Calculated properties

Task: estimate the MACE-MPA-0 (machine-learned potential) result for AlInGa4As6 in Cm.
Answer: V/N 25 Å³/atom